[a mean-field microkinetic model on rev-vdW-DF2 (worse than guessing on published processes)] thermal ALD of NbSi2 on Si-terminated NbSi2(10-12) using Nb(N(CH3)2)5 followed by SiCl4 and then H2, doses: 10 Pa for 2 s then 100 Pa for 10 s then 100 Pa for 10 s, with 5 s purges (remark: this model missed its lab check; growth from the precursor alone may be false; the model has no sink for the precursor's carbon, so any that stays limits growth; some by-products' volatility is assumed; saturation is unsure, as dense layers rebuild the surface; no growth of NbSi2, with solid C favoured; that may be false, as this functional puts deposition too far uphill): net growth per cycle (GPC) of Nb at 100 °C = 0.00 atoms/nm², net growth per cycle (GPC) of Si at 100 °C = 0.00 atoms/nm²